With DFT (PBE), we obtain for orthorhombic NiCo₂Ru₆Nb₃ (Pmm2, orthorhombic) (under 12 GPa) an electronic density of states near the Fermi level (within about 0.4 eV) of 0.956 states/eV per atom.

With DFT-LDA, we obtain for tetragonal Nb₂VGeSi₅ (I4mm, tetragonal) (under 9 GPa) an electronic density of states near the Fermi level (within about 0.2 eV) of 0.330 states/eV per atom.

Calculations on tetragonal ZrHfPb₂O₆ (P4/mmm, tetragonal) (under 4 GPa) with HSE06@PBE yield a computed lowest direct band-gap energy E_dir of 3.514 eV.

Calculations on Hf2ZrTiSi4 (Pm) (+1.5% biaxial strain in the (001) plane) with PET-MAD-S 1.6 (machine-learned potential) yield a strain energy Es of 5.846 meV/atom and a mean in-plane stress (negative in compression) of 3.678 GPa.